Calculated properties

According to CCSD(T) with a fixed core hole on r2SCAN+rVV10 geometries, an F atom (bonded to C; one of 2 alike) of gaseous carbonyl fluoride (COF2) (isolated molecule) has a core-level F 1s binding-energy shift (relative to F bonded to H in gaseous HF) of 1.25 eV.

According to RPBE//rev-vdW-DF2, SiCl4(ads) → SiCl3(ads) + Cl(ads) over EtCp-precovered (1.9 per nm²) Ni/Si-terminated NiSi(111) (slab cell with a surface area of 1.54 nm²) (remark: the clean surface's cell may differ in width) has an energy of the transition state less that on the clean surface, both relative to the gas of 0.20 eV.

According to DFT (LDA), perovskite-type SrTiO3 in which barium replaces 2 of the strontium atoms and zirconium replaces 2 of the titanium atoms in 8 formula units (single quasirandom supercell relaxed to zero stress, Cc, pseudocubic axes ordered a ≤ b ≤ c) (remark: not checked against measurements) has a lattice constant a of 3.932 Å, a lattice constant b of 3.932 Å, a lattice constant c of 3.939 Å, a volume per formula unit of 60.90 Å³, a mean bond angle at the anions that join octahedra of 166.8 degrees and a largest deviation of a cell angle from 90° of 0.2 degrees.

At the DFT (r2SCAN) level, a Zn atom (bonded to 3 O and 1 H; to 5 O without the defect; 1.67 Å from the defect) at an O vacancy holding one H (charge -1; as H on metal; the missing O was bonded to 1 Ga and 3 Zn; nearest metals Zn at 1.7 Å, Ga at 1.8 Å, Zn at 2.1 Å, Zn at 2.1 Å and Ga at 3.4 Å) in amorphous InGaZnO_x (In/Ga/Zn molar ratio 1/3/6) (remark: such values missed their lab check; a learned potential made the glass; it may ionize in a larger cell; metals trap two of the electrons, and in HSE06 such forms are almost never as stable as charge +1) shows a quadrupole coupling C_Q of ⁶⁷Zn of 16.7 MHz and a field-gradient asymmetry η of 0.77.

At the rev-vdW-DF2//r2SCAN+rVV10 level, the etch step F(g) → F (on the site's own C), with the surface's C-C parted (the first reaction of F• near the C-C back bond of (*C)2(*CF)CF) on fluorine-terminated diamond(100) (2×1), a single F on every dimer atom (1.01 nm² slab cell) (remark: r2SCAN+rVV10 missed its lab check on barriers; another bond may react more easily; semilocal DFT tends to lower or remove radicals' barriers) shows an activation barrier (from the adsorbed state) of 2.16 eV, a transition-state energy (relative to the separated reactants) of 2.00 eV and a reverse barrier of 0.83 eV.

At the BEEF-vdW on rev-vdW-DF2 geometries level, an ordered monolayer of the amine C12H27N (R-NH2 → RNH2*, R = dodecyl) on bare wurtzite ZnO(10-10) (4.47 molecules per nm², 3 per cell) (remark: this kind of calculation missed its lab check; such changes were mostly too negative) shows a change in work function on coating (the step in the vacuum level, with no band bending) of -2.58 eV.

At the DFT (r2SCAN) level, As-doped ZnTe (F-43m, 2.8×10²⁰ cm⁻³, 1.56% of Te sites substituted) (host at its undoped r2SCAN+rVV10 lattice constants, with regularly spaced neutral dopants) (remark: the same calculation in HSE06 missed its lab check) shows a change from spin-orbit coupling in the optical effective mass (undoped host with as many holes in rigid bands) of 6 %.

According to r2SCAN on HSE06 geometries, a Mo_Al center in wurtzite AlN in P6_3mc (charge 0, spin 1/2, about Cs symmetry, nucleus: Al with 4 N at 1.87 to 1.91 Å, 3.3 Å from the atom with the most spin, mean of 2 alike) (remark: the ground state is unsure) has a net spin on the atom (in its Voronoi cell) of 0.002 electrons.

At the PBEsol on r2SCAN geometries level, a Ga_N center in cubic ZrN in Fm-3m (chemical-potential range limited by precipitation of the pure elements or by vacancies forming spontaneously, without other compounds as competing phases) (remark: not checked against measurements) shows a solution energy (Zr-rich, Ga from bulk Ga) of 3.22 eV and a solution energy (N-rich, Ga from bulk Ga) of 6.19 eV.

At the HSE06 (partly with r2SCAN force constants) + T-matrix and Boltzmann transport level, an Al_i center in argutite (GeO2) (+3 charge state, 1 × 10²⁰ defects per cm³, excluding scattering by free carriers, isotropic average) (remark: the same calculation in r2SCAN missed its lab check on dopants that give free carriers; the defect's scattering is probably a little low) shows a lattice thermal conductivity at 300 K (free paths limited by boundaries to 20 nm) of 11.1 W/(m K), a lattice thermal conductivity at 300 K (free paths limited by boundaries to 100 nm) of 17.0 W/(m K) and a lattice thermal conductivity at 300 K (free paths limited by boundaries to 1000 nm) of 24.4 W/(m K).

At the optB86b-vdW on r2SCAN geometries level, a Zn_C center in trigonal Ta2C in P-3m1 (remark: not checked against measurements) shows a solution energy (against bulk Zn and diamond) of 6.01 eV.

According to LC-ωPBE-D3(BJ)/SMD//B3LYP-D4, the aqueous cleavage of the Ge-Si bond of GeH2(SiH3)-SiH3 (a cluster model of SiGe) by water (4 further explicit waters, in pure water, direct path with no adduct) (remark: this method missed its lab check) has a Gibbs energy of the reactant complex relative to the separated reactants (25 °C) of 24.0 kJ/mol, a Gibbs energy of the intermediate relative to the separated reactants (with the bond broken and a new group on the center, 25 °C) of 199.7 kJ/mol and a Gibbs energy of the product complex relative to the separated reactants (25 °C) of 36.5 kJ/mol.

According to DFT (r2SCAN), an O atom (bonded to 2 In and 1 Ga; 3.31 Å from the defect) at interstitial H (charge +1; as a hydroxyl; nearest metals In at 2.4 Å, Zn at 2.5 Å, In at 2.6 Å, In at 2.7 Å and In at 3.0 Å) in amorphous InGaZnO_x (In/Ga/Zn molar ratio 5/1/6) (remark: not checked against measurements; a learned potential made the glass; without the cell's charged background, about 0.2 eV higher per unit of positive charge; with the core hole its sign may differ) has an initial-state O 1s binding-energy shift (relative to its element's mean in the defect-free film) of 0.20 eV and an initial-state O 1s binding-energy shift (relative to the same atom without the defect) of 0.15 eV.

According to HSE06 ΔSCF on r2SCAN+rVV10 geometries, a surface Al atom (bonded to 3 O, and to N of the adsorbate; 0.4 Å above the adsorbate-free surface's top heavy atom) beside intact adsorbed NH on bare α-Al2O3(0001) (coverage 0.73 per nm²) has a core-level Al 2p3/2 binding-energy shift (relative to the substrate's own line) of 0.04 eV.

According to DD-PBE0, chlorine interstitial in a-In2O3 (E_F = E_CBM, μ = ½E(Cl2)) (remark: a learned potential made the glass; not checked against measurements) has a standard deviation over sites of the formation energy (charge -1) of 0.37 eV.

According to DFT (PBEsol), the band of the O-H stretch of weakly hydrogen-bonded OH bonded to Si (the lower in wavenumber of 2 such; one mode per cell) at the reacting site before the step Ge-O-H* + HfCl4 → Ge-O-HfCl3* + HCl (earlier: GeCl4 binds at O-H and loses Cl as HCl, then H2O replaces the grafted group's Cl with OH, releasing HCl (three times)) on α-cristobalite SiO2(101) with 4.9 single silanols per nm² (1.6 nm² cell) has a mean length of the stretching bonds of 0.985 Å.

At the DD-r2SCAN level, Hf on Ga's site next to a vacancy of Ga in β-Ga2O3 in C2/m (on the Ga site with 4 O neighbours at a mean 1.84 Å and the Ga site with 4 O neighbours at a mean 1.84 Å, net spin 2 μB at charge 0 and 1 μB at charge -1) (remark: it has rearranged away from the named sites; one charge is never the lowest (negative U); such values missed their lab check) shows a vertical emission energy if radiative (electron capture at charge 0) of 1.40 eV and a vertical photoionization energy (electron release from charge -1) of 4.17 eV.

According to DFT (LDA), perovskite SrZrO3 with 1 La and 1 K for Sr per 8 formula units (cell relaxed to zero stress, most favorable configuration found, in space group Pm, pseudocubic coordinate system with a ≤ b ≤ c) (remark: not checked against measurements; includes local shifts around the defects) has a mean polar displacement of Zr along a of 0.000 Å, a mean polar displacement of Zr along b of 0.011 Å and a mean polar displacement of Zr along c of 0.020 Å.

At the transition-state theory with Eckart tunneling on ωB97M-V//ωB97X-D3(BJ) level, the gas-phase protolysis RhCp(CO)2 + PH3 → Rh(PH2)(CO)2 + CpH (remark: this method missed its lab check on rates) shows a log10 of the rate constant in cm³ molecule⁻¹ s⁻¹ (100 °C, high-pressure limit) of -29.2, a log10 of the rate constant in cm³ molecule⁻¹ s⁻¹ (200 °C, high-pressure limit) of -26.0, a log10 of the rate constant in cm³ molecule⁻¹ s⁻¹ (300 °C, high-pressure limit) of -23.8 and a log10 of the rate constant in cm³ molecule⁻¹ s⁻¹ (400 °C, high-pressure limit) of -22.3.

At the r2SCAN with HSE06 band edges level, a Nb_Ga center in cubic Ga7AlAs8 in F-43m (ordered-alloy cell, site 4a, As coordination number 4, mean interatomic distance to these As atoms 2.46 Å) (remark: such peaks were too low in GaN) shows an emission peak if radiative (electron capture at charge +1) of 1.03 eV.

At the hybrid DFT (HSE06) level, the (Sc_Mg–H_i) defect complex in cubic MgO in Fm-3m (charge +1, spin 1/2, about C3v symmetry, nucleus: Mg with 1 H at 1.88 Å and 6 O at 2.04 to 2.24 Å, 1.88 Å from the atom with the most spin, mean of 3 alike) (remark: this charge is never the stable one; the isotropic part lacks core polarization) shows an isotropic ²⁵Mg hyperfine coupling a of 2.51 MHz and an axial ²⁵Mg hyperfine coupling b (A∥ = a + 2b) of -0.51 MHz.

According to LAK with a full core hole on r2SCAN geometries, an O atom (neighbours Ga at 1.81 Å (which has 4 O), Ga at 1.89 Å (4 O), In at 2.15 Å (6 O)) in InGaZnO4 quenched into the amorphous state at 3 K ps⁻¹ (quenched structure 5, no defects, broadening of 1 eV, energy axis shifted so the ZnO peak matches experiment) (remark: not checked against measurements; a learned potential made the glass) has a peak cross-section of the O K-edge absorption (1st of 4 peaks) of 1.06 Mb, a peak cross-section of the O K-edge absorption (2nd of 4 peaks) of 0.98 Mb, a peak cross-section of the O K-edge absorption (3rd of 4 peaks) of 0.71 Mb and a peak cross-section of the O K-edge absorption (4th of 4 peaks) of 0.35 Mb.

At the hybrid DFT (HSE06) level, H_i near the interfaces of the ZrO2/SiO2/Si(001) stack (2.1 Å into the amorphous SiO2 from interface 2, the first interface of SiO2 with ZrO2, bonded to 1 O at charge +1, bonded to 1 Zr at charge -1, Fermi level at the VBM of Si, against H2 molecules) (remark: one site in one model; not checked against measurements) shows a formation energy (charge +1) of 0.07 eV and a formation energy (charge -1) of 0.77 eV.

According to harmonic transition-state theory on RPBE//rev-vdW-DF2, the reaction TiCl4* → TiCl3* + Cl* on Al-terminated γ-TiAl(110) precovered with 3.7 CH3CH(CH2)CH3 per nm² (slab cell with a surface area of 1.37 nm²) (remark: the barrier may be too high, as the path starts above the reactants' lowest state; the surface itself rearranges; the layer rearranges into a higher form than its reference, and a lower one may exist; may include a further rebuilding of the surface; any barrier to entering the layer is left out; may be too fast, as any rise to the separated fragments isn't counted) has a log10 of the reaction probability per collision from the gas (300 °C, if the layer doesn't block it) of -21.5.

At the PBEsol on HSE06 geometries level, the (Al_Hf–Ti_Hf) defect complex in HfZrO4 in Pc (polar orthorhombic phase, Hf and Zr in alternate (001) planes, charge -2, spin 1/2, about C1 symmetry, nucleus: Ti with 6 O at 1.98 to 2.19 Å, part of the defect and with the most spin) (remark: transition-metal guests' couplings missed their lab check; the orbital term is left out, and may be large) shows an axial ⁴⁷Ti hyperfine coupling b (A∥ = a + 2b) of 13.4 MHz.

At the rev-vdW-DF2 level, the reaction SiH2OC(CF3)(CHC(CF3)(O))* → hfac* + SiH2* on Rh(100) (hfac: hexafluoroacetylacetonate) (remark: this method missed its lab check; the saddle is mainly another motion than the bond's breaking; a reactant or product has no intact minimum; further bonds break past the saddle) shows an activation barrier from the adsorbed reactant of 0.02 eV.

According to r2SCAN with a full core hole, an O atom (neighbours Zn at 1.91 Å (which has 4 O), Zn at 1.99 Å (5 O), In at 2.16 Å (6 O), In at 2.28 Å (5 O)) in amorphous indium zinc oxide with an atomic In:Zn ratio of 1:5 (quenched structure 5, no defects, broadening of 1 eV, energy axis shifted so the ZnO peak matches experiment) (remark: such values missed their lab check; a learned potential made the glass) has an onset of the O K-edge absorption (where the cross-section reaches 0.25 Mb) of 531.84 eV, a centroid of the O K-edge absorption (over 528 to 548 eV) of 538.72 eV, a peak energy of the O K-edge absorption (1st of 3 peaks) of 533.4 eV, a peak energy of the O K-edge absorption (2nd of 3 peaks) of 539.4 eV and a peak energy of the O K-edge absorption (3rd of 3 peaks) of 541.9 eV.

At the hybrid DFT (HSE06) level, a Ti_i center in tetragonal HfSiO4 in I4_1/amd (remark: a lower state may be missing; a further charge may be stable; this method missed its lab check) shows a highest stable charge of 4 e and a lowest stable charge of -2 e.

At the hybrid DFT (HSE06) level, H interstitial close to the Ge(001)/HfO2 interface (5.3 Å into the Ge from interface 2, lower (001) face of Ge against HfO2, bonded to 2 Ge at charge +1 and to 1 Ge at charge -1) (remark: one site in one model; its depth differs with its charge; this method missed its lab check) shows an effective correlation energy U (charge 0) of -0.41 eV.

At the DFT (PBEsol) level, interfacial diffusion of Nb along the Ti-terminated Rh(111)–TiN(111) coincidence boundary (coincidence-site match of 16:13 surface cells, θ = 13.9°, TiN strain -0.4%, -0.4%) (remark: the same calculation in r2SCAN missed its lab check; an idealized interface; metastable, as the host can rebuild around the defect) shows an energy of the pair of substitutional Nb and a vacancy on Rh sites above the most stable state of Nb there of 1.47 eV.

At the hybrid DFT (HSE06) level, interstitial In near the interface of amorphous Al2O3 on amorphous InGa3Zn2O8 (4.9 Å into the amorphous Al2O3 from interface 2, bonded to 5 O at charge +3, bonded to 2 O at charge +1) (remark: one site in one model; one charge is only metastable; includes a wider rearrangement of the stack; the defect moves or rebonds away from this site; this method missed its lab check) shows a transition level above valence band of amorphous InGa3Zn2O8 (+3/+2) of 3.18 eV, a transition level below conduction band of amorphous InGa3Zn2O8 (+3/+2) of -0.32 eV, a transition level above valence band of amorphous Al2O3 (+3/+2) of 2.89 eV, a transition level below conduction band of amorphous Al2O3 (+3/+2) of 2.54 eV, a transition level above valence band of amorphous InGa3Zn2O8 (+3/+1) of 3.06 eV and a transition level below conduction band of amorphous InGa3Zn2O8 (+3/+1) of -0.20 eV.

At the DFT (r2SCAN) level, sodium- and yttrium-codoped wurtzite ZnO, with 16.7% and 16.7% of cation sites occupied, respectively (cell and ions relaxed to zero stress, single Zn32Na8Y8O48 SQS cell) (remark: not checked against measurements; the cell is held, and may deform if free) shows a static permittivity perpendicular to c (at fixed strain) of 20.40 and a static permittivity along c (at fixed strain) of 15.89.